crystal & space group & functional & V/N [Å^3/atom] \\
\hline
KSnSbTe3 & P21/m & r2SCAN+rVV10 & 36 \\
MgCPH6Cl3 & P1 & r2SCAN+rVV10 & 14 \\
AlFeTi2 & P4/mmm & r²SCAN & 15 \\
As2Cs2PtS6 & P-3 & r2SCAN+rVV10 & 26 \\
La2Pt4Sc3 & P21/c & r²SCAN & 22 \\
Rh3V13 & Amm2 & r²SCAN & 13 \\
Nb3InB2 & P63/mmc & r²SCAN & 15 \\
Al4Hf3Pd2 & C2/m & r²SCAN & 17 \\